| Crystal | Space group | Method | Bulk elastic modulus [GPa] |
|---|---|---|---|
| NbO(PO₄) | P2₁/c | r2SCAN meta-GGA | 58 |